According to r2SCAN, the (0 1 0) surface plane of SnCu2Th2 (space group Cmmm, #65) has a specific surface energy of 1.21 J/m^2.

According to r2SCAN, zinc pyroarsenate (space group C2/m, #12) has a ΔHf of -1.47 eV per atom.

According to r2SCAN, Ni2SrGe (space group P6_3/mmc, #194) has a ΔHf of -0.42 eV per atom.

According to r2SCANh, Mo2As2O9 (space group Pbcn, #60) has a ΔHf of -1.71 eV per atom.